With HSE06, we obtain for cubic Au5Lu (space group F-43m, cubic) a compression modulus of 127 GPa.
Calculations on cubic Ag6Mg2B (space group Fm-3m, cubic) with PET-MAD-S 1.6 (machine-learned potential) yield a compression modulus of 85 GPa.
With SevenNet-l3i5 (machine-learned potential), we obtain for orthorhombic InScSrO4 (space group Cmc21, orthorhombic) a compression modulus of 123 GPa.
With MACE-MPA-0 (machine-learned potential), we obtain for rhombohedral Bi2IrLiO6 (space group R3, rhombohedral) a compression modulus of 39 GPa.
Calculations on tetragonal LiK5O2Po (space group P4/mmm, tetragonal) with PET-MAD-S 1.6 (machine-learned potential) yield a compression modulus of 22 GPa.
With PET-MAD-S 1.6 (machine-learned potential), we obtain for cubic Sr3BaCl8 (space group Pm-3m, cubic) a compression modulus of 37 GPa.
With PET-OMat-S (machine-learned potential), we obtain for cubic AlPtTiLi (space group F-43m, cubic) a compression modulus of 135 GPa.
With PET-MAD-S 1.6 (machine-learned potential), we obtain for cubic RhYTe (space group F-43m, cubic) a compression modulus of 104 GPa.
Calculations on monoclinic InAl4NPAs3 (space group Cm, monoclinic) with GFN1-xTB (tight binding) yield a compression modulus of 68 GPa.
Calculations on rhombohedral HgPAs (space group R3m, rhombohedral) with PET-OMat-S (machine-learned potential) (remark: doubtful: it relaxed to a cell whose proportions differ from the given one's by over 8%) yield a compression modulus of 15 GPa.
With MACE-MPA-0 (machine-learned potential), we obtain for orthorhombic V4CN3 (space group Pmm2, orthorhombic) a compression modulus of 323 GPa.
With PET-OMAD-S (machine-learned potential), we obtain for CdHgZn2Se4 (space group P3m1) a compression modulus of 55 GPa.
Calculations on double perovskite NbScBa2O6 (space group Fm-3m, cubic) with PBEsol yield a compression modulus of 160 GPa.
With PBEsol, we obtain for HgZn5S4Te2 (space group R3) a compression modulus of 64 GPa.
Calculations on TaNi2P2 (space group P-3m1) with MACE-MPA-0 (machine-learned potential) yield a compression modulus of 156 GPa.
With MACE-MPA-0 (machine-learned potential), we obtain for rhombohedral MoWO6 (space group R3m, rhombohedral) a compression modulus of 115 GPa.
Calculations on hexagonal RhSrP (space group P63/mmc, hexagonal) with PBEsol yield a compression modulus of 93 GPa.
Calculations on monoclinic AlTlPAs (space group Cm, monoclinic) with PBEsol yield a compression modulus of 63 GPa.
With PBEsol, we obtain for tetragonal Ag2BeSiTe4 (space group I-4, tetragonal) a compression modulus of 54 GPa.
Calculations on Y2Pt3Zn (space group R-3m) with PBEsol yield a compression modulus of 155 GPa.
Calculations on orthorhombic Pt3Ir (space group Pmmm, orthorhombic) with r2SCAN yield a compression modulus of 297 GPa.
With MACE-MPA-0 (machine-learned potential), we obtain for MgPt2Si2 (space group C2/m) a compression modulus of 145 GPa.
With PBEsol, we obtain for orthorhombic Al4RuTi (space group Amm2, orthorhombic) a compression modulus of 133 GPa.
Calculations on ZrGaCd2 (space group I4/mmm) with PET-OMAD-S (machine-learned potential) yield a compression modulus of 87 GPa.
Calculations on trigonal GaAl2Ag3Se6 (space group P31m, trigonal) with PBEsol yield a compression modulus of 71 GPa.
Calculations on orthorhombic NbTa3N4 (space group Pmm2, orthorhombic) with SevenNet-0 (machine-learned potential) yield a compression modulus of 332 GPa.
Calculations on rhombohedral GaAl4PAs4 (space group R3m, rhombohedral) with GFN1-xTB (tight binding) yield a compression modulus of 66 GPa.
With PET-MAD-S 1.6 (machine-learned potential), we obtain for monoclinic NbYS4 (space group P2/c, monoclinic) a compression modulus of 79 GPa.
Calculations on Ga4PAs2Sb (space group P-4m2) with GFN1-xTB (tight binding) yield a compression modulus of 60 GPa.
Calculations on tetragonal Cu2SrSiS4 (space group I-42m, tetragonal) with SevenNet-0 (machine-learned potential) yield a compression modulus of 55 GPa.
Calculations on SnSi5 (space group P2/m) with PET-OMAD-S (machine-learned potential) yield a compression modulus of 76 GPa.
Calculations on tetragonal BaLi2GeO4 (space group I-42m, tetragonal) with rigid-ion Morse (force field) yield a compression modulus of 76 GPa.